{"formula": "ZrRuNiSi2", "sg": "I-4m2, no. 119", "xc": "HISS", "calculated band gap Eg [eV]": 0.00}
{"formula": "β-MoGe2", "sg": "I4/mmm, no. 139", "case": "-3.6% uniaxial strain along [100]", "xc": "PBEsol+DMFT", "calculated band gap Eg [eV]": 0.00, "measured": "unstrained MoGe2 (phase not stated): band gap = 0 eV (metallic, no gap)"}
{"formula": "Hf4SeS", "sg": "P-6m2, no. 187", "xc": "hybrid DFT (HSE06)", "calculated band gap Eg [eV]": 0.00}
{"formula": "SbTe2", "sg": "C2/m", "xc": "HISS+SOC", "calculated band gap Eg [eV]": 0.63}
{"formula": "ZrTaSeTe3", "sg": "P3m1, no. 156", "case": "+1% biaxial strain in the (0001) plane", "xc": "HISS+SOC", "calculated band gap Eg [eV]": 0.00}
{"formula": "Sc3Ga", "sg": "I4/mmm, no. 139", "xc": "DFT (LDA)", "calculated band gap Eg [eV]": 0.00}
{"formula": "Ga3AlN4", "sg": "I-42m", "case": "+1.2% biaxial strain in the (001) plane", "xc": "hybrid DFT (HSE06)", "calculated band gap Eg [eV]": 3.50, "measured": "Al0.25Ga0.75N (alloy): optical gap = 4.2 eV (film, nanostructure, 10 K, approximate absorption edge, waveguide layer in GaN quantum dot heterostructure, photoluminescence excitation)"}
{"formula": "Cu3Au3Ga2", "sg": "Fmmm, no. 69", "xc": "hybrid DFT (HSE06)", "remark": "doubtful: it relaxed to a cell whose proportions differ from the given one's by over 8%", "calculated band gap Eg [eV]": 0.00}